Task: estimate the r2SCAN+rVV10 result for Pt4/Cu(100) (lowest heaped or upright form).
Answer: shortest Pt-Pt distance in the cluster 2.56 Å, d_min to surface Cu 2.43 Å, net Bader charge of the cluster -1.22 e, cluster-projected net spin moment, Hirshfeld scheme 0.0 μ_B and E_adh (vs. isolated cluster at its as-adsorbed geometry, positive if bound) 10.59 eV

Q: What does r2SCAN+rVV10 give for Pt_2 on TiN(111):O, with O in all sites of the next N layer (lowest heaped or upright form) (remark: the heaped form may be barely stable, or a saddle; an idealized termination)?
A: The shortest Pt-Pt distance in the cluster is 2.35 Å, the d_min to surface O is 1.99 Å, the net Bader charge of the cluster is -0.09 e, the cluster-projected net spin moment, Hirshfeld scheme is 1.1 μ_B and the E_adh (vs. isolated cluster at its as-adsorbed geometry, positive if bound) is 1.46 eV.

Task: estimate the r2SCAN+rVV10 result for a 4-atom Pt cluster on hydroxylated α-Al₂O₃(0001), with 15.3 bridging OH per nm² (lowest flat-lying form) (remark: the flat form isn't level).
Answer: shortest Pt-Pt distance in the cluster 2.32 Å, d_min to surface O 2.07 Å, net Bader charge of the cluster -0.24 e, cluster-projected net spin moment, Hirshfeld scheme 1.9 μ_B and E_adh (vs. isolated cluster at its as-adsorbed geometry, positive if bound) 2.98 eV

Q: What does r2SCAN+rVV10 give for Pt 3-mer on monolayer hexagonal BN (lowest heaped or upright form)?
A: The shortest Pt-Pt distance in the cluster is 2.40 Å, the d_min to surface N is 2.23 Å, the net Bader charge of the cluster is -0.08 e, the cluster-projected net spin moment, Hirshfeld scheme is 0.0 μ_B and the E_adh (vs. isolated cluster at its as-adsorbed geometry, positive if bound) is 2.00 eV.

Q: What does r2SCAN+rVV10 give for a 3-atom Pt cluster on monolayer WS2 (lowest heaped or upright form)?
A: The shortest Pt-Pt distance in the cluster is 2.44 Å, the d_min to surface S is 2.22 Å, the net Bader charge of the cluster is 0.00 e, the cluster-projected net spin moment, Hirshfeld scheme is 0.0 μ_B and the E_adh (vs. isolated cluster at its as-adsorbed geometry, positive if bound) is 3.31 eV.

Q: What does PBEsol give for a 3-atom Pt cluster on bare Ta-terminated θ-TaN(0001) (lowest flat-lying form)?
A: The shortest Pt-Pt distance in the cluster is 2.87 Å, the d_min to surface Ta is 2.53 Å, the net Bader charge of the cluster is -2.52 e, the cluster-projected net spin moment, Hirshfeld scheme is 0.0 μ_B and the E_adh (vs. isolated cluster at its as-adsorbed geometry, positive if bound) is 18.22 eV.